Calculated properties

DFT-PBEsol run on V2B3 [Cmcm], carbon on the boron site (C_B) (site 3 of 3), dopant: C, 16.7% finished: density of states within about 0.4 eV of the Fermi level = 0.467 states/eV per atom
DFT-PBEsol run on WMoSi4 [Cmme], neutral silicon vacancy (VSi) (next to 1 Mo, 5 Si and 4 W), 36-atom supercell finished: density of states within about 0.4 eV of the Fermi level = 0.306 states/eV per atom
DFT-PBEsol run on CV2 [P-3m1] finished: density of states within about 0.4 eV of the Fermi level = 0.615 states/eV per atom
rev-vdW-DF2 run on Pt5S3Se7 [P3m1], bromine on the selenium site (BrSe) (site 5 of 7), dopant: Br, 4.76% finished: density of states within about 0.4 eV of the Fermi level = 0.302 states/eV per atom
DFT-PBE run on Nb6CN2 [P-31m] finished: density of states within about 0.4 eV of the Fermi level = 0.385 states/eV per atom
DFT-PBEsol run on Ba2ZrTaO6 [Fm-3m], scandium on the zirconium site (ScZr), 1 of 4 replaced (remark: doubtful) finished: density of states within about 0.4 eV of the Fermi level = 0.165 states/eV per atom
DFT (LDA) run on HfTi5N6 [P-1], carbon on the nitrogen site (CN) (next to 2 Hf and 4 Ti), 1 of 12 replaced finished: density of states within about 0.4 eV of the Fermi level = 0.384 states/eV per atom
RPBE run on IrPdGe [P4/nmm], neutral Ir vacancy, 24-atom cell (remark: doubtful: the average over energy may be far from the value at the Fermi level itself, and can even change the other way) finished: density of states within about 0.4 eV of the Fermi level = 0.609 states/eV per atom
DFT (LDA) run on GaBPAs [R3m], neutral phosphorus self-interstitial (P_i), 28-atom supercell finished: density of states within about 0.4 eV of the Fermi level = 0.149 states/eV per atom
DFT-PBEsol run on Ge3C [P3m1] finished: density of states within about 0.4 eV of the Fermi level = 0.151 states/eV per atom
WC run on Ti5Ga4 [P63/mcm], hafnium on the titanium site (HfTi) (14-fold site), dopant: Hf, 10% finished: density of states within about 0.4 eV of the Fermi level = 1.028 states/eV per atom
r²SCAN+rVV10 run on PdTiMoS6 [Cm] finished: density of states within about 0.4 eV of the Fermi level = 0.210 states/eV per atom
DFT-PBEsol run on W2Co3Ir [R-3m] finished: density of states within about 0.4 eV of the Fermi level = 1.373 states/eV per atom, spin polarisation near the Fermi level = -21.12 %, largest spin moment on one atom = 0.645 μB
PBEsol+D3(BJ) run on Sn2PbSi [Pmm2], In substituting for Sn (next to 2 Pb and 2 Sn), 12.5% In finished: density of states within about 0.4 eV of the Fermi level = 0.245 states/eV per atom
rev-vdW-DF2 run on AgCuAl2 [P4mm] finished: density of states within about 0.4 eV of the Fermi level = 0.365 states/eV per atom
RPBE run on HfTiGe2Si2 [C2] finished: density of states within about 0.4 eV of the Fermi level = 0.338 states/eV per atom